Crystal  Space group  Case  Method  Nearest-neighbour distance d_NN of Ta (neighbour: N), charge +4 [angstrom]  Nearest-neighbour distance d_NN of Ta (neighbour: N), charge +3 [angstrom]  Nearest-neighbour distance d_NN of Ta (neighbour: N), charge +2 [angstrom]  Nearest-neighbour distance d_NN of Ta (neighbour: N), charge +1 [angstrom]  Nearest-neighbour distance d_NN of Ta (neighbour: N), charge -1 [angstrom]  Nearest-neighbour distance d_NN of Ta (neighbour: N), charge -2 [angstrom]
alpha-Si3N4  P31c  interstitial Ta  DFT (r2SCAN)  2.21  2.35  2.34  2.38  2.36  2.16